triclinic Rb3KThSe4 in P1, No. 1 was studied in r²SCAN, where its energy relative to the composition-weighted average of K4ThSe4 and Rb4ThSe4 in their C2/m forms equals 2.038 meV per atom.

Within SevenNet-0 (machine-learned potential), triclinic Rb5K3Th2Se8 in P1, No. 1 is found to have an energy relative to the composition-weighted average of K4ThSe4 and Rb4ThSe4 in their C2/m forms of 2.436 meV per atom.